According to RPBE, Cl at the Σ11 (113)[1-10] symmetric tilt grain boundary in fcc Ir (1.17 solute atoms per nm²) (remark: the same calculation in r2SCAN missed its lab check) has a solute segregation energy from its most stable site in bulk Ir to the most favourable segregation site (negative for exothermic segregation) of -1.11 eV.